Computed values

formula & symmetry & case & method & remark & result \\
\hline
MnP-type NiSi (101) twin boundary with Mn in place of Si & - & with 0.99 solute atoms per square nanometre & PBEsol + Landauer transport & the same calculation in r2SCAN missed its lab check on pure metals' clean boundaries; a lower structure may exist; what a magnetic solute adds depends strongly on the functional; may not be converged & RA_↑ 4.02 fΩ m²; specific resistance, ↓ spin channel only 4.15 fΩ m² \\
Re impurity at the (10$\bar{1}$1) symmetric tilt boundary with [1$\bar{2}$10] tilt axis in hexagonal close-packed Ru & - & one solute per 0.66 nm² of boundary area & DFT-PBEsol & the same calculation in r2SCAN missed its lab check & min E$_{seg}$ vs. substitutional solute in bulk Ru (E$_{seg}$ < 0: segregation favored) -0.09 eV \\
bare Ni(111) substrate & - & ordered monolayer of the alkyne C12H5F17 (R-C≡CH → RCC* + ½ H2, R = 1H,1H,2H,2H-perfluorodecyl), molecular coverage 2.75 nm⁻², 1 per periodic cell & BEEF-vdW on rev-vdW-DF2 geometries & not checked against measurements & energy change per molecule on reaction of the gas with the uncoated surface (negative if energy is released) -2.13 eV; substrate work function before coating 5.28 eV \\
hydroxylated α-Al$_{2}$O$_{3}$(0001) surface with 15.3 bridging OH groups per nm² & - & C atom (in a molecule with no bond to the surface; bonded to 3 H and C; one of 2 alike) of intact adsorbed Hf(MeCp)2Me(OMe), adsorbate coverage of 0.73 per nm² & PBEsol ΔSCF on r²SCAN+rVV10 geometries & not checked against measurements & core-level C 1s binding-energy shift (relative to C bonded to 3 H and C in gaseous Hf(MeCp)2Me(OMe)) -1.04 eV \\
3C-SiC & - & interstitial S diffusion, path: the lowest for long-range travel, charge 0 & DFT-HSE06 & depends on the cell's size; not checked against measurements & E$_{m}$ 1.41 eV; activation volume for migration (positive when the barrier increases with pressure) 0.7 Å³; rate of change of the diffusion barrier with equibiaxial tensile strain in the (001) plane, lowest value over orientations -74 meV/%; biaxial strain sensitivity of the activation energy for migration, (001) plane, tension positive, signed maximum over orientations 105 meV/%; minimum strain derivative of the migration barrier over orientations, uniaxial stress along [110] (tensile strain positive) -62 meV/%; highest change in migration barrier per unit tensile strain over all orientations, uniaxial stress along [110] 174 meV/% \\
InHF$_{2}$···GeH$_{3}$F product complex formed by gas-phase ligand exchange between InF$_{3}$ and GeH$_{4}$ & - & singlet state & PBE0-D3(BJ)//ωB97X-D3(BJ) & not checked against measurements & H$_{rel}$ (298 K, separated reactants as zero) -105.6 kJ mol⁻¹ \\
amorphous In-Zn oxide (In:Zn = 5:1) & - & O atom (bonded to 3 In at 2.08 to 2.14 Å), defect-free, quenched sample 6 & r²SCAN with semicore states & such values missed their lab check; a learned potential made the glass & ¹⁷O NMR quadrupolar coupling parameter C_Q 5.62 MHz \\
gas-phase oxidative addition Mo(EtCp)2 + NH3 → MoH(EtCp)2(NH2) & - & - & ωB97X-D3(BJ) & - & activation entropy ΔS‡ at 298 K and 1 bar (triplet pathway, relative to isolated reactants) -142.2 J/(mol K); zero-point energy contribution to the activation enthalpy relative to the separated reactants on the triplet pathway -5.0 kJ mol⁻¹ \\
zinc blende GaP & - & $\mathrm{Ir_{Ga}}$, spin-polarized, total moment 3 μB at charge state -1 and 2 μB at charge state -2 & DFT-HSE06 & the spin is unsure; such values missed their lab check & free-to-bound emission linewidth at 0 K (electron capture in charge state -1) 0.14 eV; emission FWHM at 0 K for hole capture in charge state -2 0.15 eV \\
AlN & P63mc & cleavage through a sheet of Cd on Al sites in the (10-10) plane, wurtzite structure, 1.62 Cd per nm² or 1 per 4 primitive cells of the plane, neutral cell, cut between atomic planes 1.79 Å apart, with Al and N outermost on both sides, with Cd on the relaxed surface after cleaving & DFT-r2SCAN & - & Bader charge on Cd 0.97 e; minimum Cd-N distance 2.18 Å; vertical position of Cd with respect to the outermost host atom (positive outward) 0.17 Å; atomic magnetic moment of cadmium 0.00 μ_B \\
a-LaAlO$_{3}$ & - & reaction Al-O + HF → Al-F + H-O of one molecule with one Al-O bond, single reaction site chosen for low E$_{product}$, 1.76 Å bond, first shell of attacked Al: 4 O, of leaving O: 2 Al and 1 La, θ at O = 95° and 121° relative to the bond & rev-vdW-DF2 on r²SCAN+rVV10 geometries & the same calculation in r2SCAN+rVV10 missed its lab check on reaction energies; a learned potential made the glass; other bonds change too; the search is unsure in glasses with a metal; the molecule falls apart with no barrier; the attacked bond doesn't fully break & ΔE$_{rxn}$ (vs. free molecule + empty glass, negative = favourable) -1.78 eV \\
wurtzite GaN & - & $\mathrm{Cl_{i}}$, defects of charge +1 at 1×10²⁰ cm⁻³, no scattering by free electrons or holes, mean over crystal directions & HSE06 (partly with r²SCAN force constants) + T-matrix and Boltzmann transport & the same calculation in r2SCAN missed its lab check on dopants that give free carriers; the defect's scattering is probably a little low; rough, as a distortion around the defect is nearly unstable & lattice thermal conductivity suppression (1 − κ$_{L}$/κ$_{L}$,0) at room temperature 75 %; 300 K thermal resistivity rise due to defects 12 m K/kW \\
Nb3Al & Pm-3n & - & RPBE on rescaled r²SCAN geometries & not checked against measurements & area-normalised bulk conductance in the ballistic limit ([1$\bar{1}$0] direction, 300 K) 0.989 ×10¹⁵ S/m² \\
amorphous Ga-Zn-O with Ga:Zn = 2:1 & - & O atom (bonded to 2 Ga and 1 Zn; 2.87 Å from the defect) at an O vacancy holding one H (charge +1; as H on metal; the missing O was bonded to 2 Ga and 1 Zn; nearest metals Ga at 1.7 Å, Zn at 2.0 Å, Ga at 2.5 Å, Zn at 2.9 Å and Ga at 3.1 Å) & DFT-r2SCAN & such values missed their lab check; a learned potential made the glass; includes a lasting rearrangement of the glass & ¹⁷O NMR quadrupolar coupling parameter C_Q 4.68 MHz; electric field gradient asymmetry parameter 0.46 \\
amorphous SiO$_{2}$ with a surface OH density of 4.1 nm⁻² & - & band of the Si-O stretch of OH bonded to Si (the lower in wavenumber of 2 such; one mode per cell) at the reacting site before the step O-H* + O-Hf(C5H5)(NMe2)2* → (O)2Hf(C5H5)(NMe2)* + HNMe2 (earlier: HfCp(NMe2)3 binds at O-H and loses NMe2 as HNMe2), 1.5 nm² per periodic cell & DFT-PBEsol & not checked against measurements; one small patch, and a learned potential made the glass & per-cell infrared absorption intensity for light polarized normal to the surface 1.6 km/mol \\
monoclinic ZrO2 & P21/c & Ge on Zr's site next to Ti on Zr's site, charge +1, spin 1/2, about C1 symmetry, nucleus: O with 1 Ge at 1.88 Å, 2 Zr at 2.26 to 2.77 Å and 1 Ti at 2.44 Å, 2.3 Å from the atom with the most spin & r²SCAN on HSE06 geometries & a lower, rearranged state exists & C$_{Q}$(¹⁷O) 5.50 MHz; ∫(ρ↑ − ρ↓) dV over the atom's Voronoi cell 0.260 electrons \\
transition state of the gas-phase ligand exchange MoCp2Cl2 + Al(CH3)3 → Mo(CH3)Cp2Cl + Al(CH3)2Cl & - & S = 0 pathway & ωB97X-D3(BJ) & spin-contaminated & forming Al–Cl bond length 2.30 Å; Mayer bond order between the bond-forming Al and Cl atoms 0.64 \\
NbI$_{5}$ on N(CH$_{3}$)$_{2}$-covered, Si-terminated NbSi$_{2}$(10$\bar{1}$2) (N(CH$_{3}$)$_{2}$ coverage 3.3 nm⁻²) & - & slab cell with a surface area of 1.53 nm² & optB88-vdW//rev-vdW-DF2 & the same calculation in rev-vdW-DF2 missed its lab check on clean surfaces; an adsorbed state may be short-lived; it may split as it lands; the search may have missed a lower arrangement of the layer & shift in adsorption energy vs. the clean surface (positive if weaker) 0.74 eV \\
reaction Al(CH3)3* → Al(CH3)2* + CH3* on Al/Sc-terminated Al3Sc(111) precovered with 2.5 (MeCp) per nm² & - & slab cell with a surface area of 2.03 nm² & r²SCAN+rVV10//rev-vdW-DF2 & this method puts whole depositions too far uphill; the surface itself rearranges; may include a further rebuilding of the surface & reaction energy E$_{rxn}$, non-interacting separate adsorbates -0.17 eV \\
a-InGaZnO (In:Ga:Zn = 5:1:3) & - & O atom (bonded to 2 In and 2 Zn; 2.84 Å from the defect) at an O vacancy with one H 2.5 Å away (charge -1; as H on metal; the missing O was bonded to 3 In and 1 Zn; the metals nearest to the vacant site are In at 1.6 Å, In at 1.8 Å, Zn at 2.7 Å, In at 2.7 Å and In at 3.3 Å) & LAK on r²SCAN geometries & such values missed their lab check; a learned potential made the glass; metals trap two of the electrons, and in HSE06 such forms are almost never as stable as charge +1 & ¹⁷O NMR quadrupolar coupling parameter C_Q 2.14 MHz \\
Ta4N5 & I4/m & K on Ta's site & PBEsol on r²SCAN geometries & not checked against measurements & solution energy of K relative to bulk K and bulk Ta 5.60 eV \\
diamond (C) & - & $\mathrm{Be_{C}}$-$\mathrm{O_{C}}$, spin-polarized, total moment 1 μB at charge state -1 and 0 μB at charge state -2 & DD-r²SCAN & such values missed their lab check & free-to-bound emission linewidth at 0 K (electron capture in charge state -1) 0.28 eV; emission FWHM at 0 K for hole capture in charge state -2 0.34 eV \\
Si occupying one C site near the interface between (1$\bar{1}$00)-oriented 4H-SiC and its SiO$_{2}$ overlayer & - & in 4H-SiC, 1.9 Å from interface 1, site coordinated by 4 Si & HISS & one site in one model; one charge is only metastable; the same calculation in HSE06 missed its lab check & (+2/+1) charge transition level above the VBM of 4H-SiC -0.40 eV \\
an O vacancy near the interface of SiO2 on the polar faces of Al0.25Ga0.75N & - & 4.4 Å into the amorphous SiO2 from interface 1, the metal face, (0001), of Al0.25Ga0.75N against SiO2, at a site bonded to 2 Si & DFT-HSE06 & one site in one model; shallow levels aren't counted; includes a wider rearrangement of the stack & stable charge state at the VBM of Al$_{0.25}$Ga$_{0.75}$N 2 e; stable defect charge state at E$_{F}$ = E$_{C}$ of Al$_{0.25}$Ga$_{0.75}$N 0.00 e \\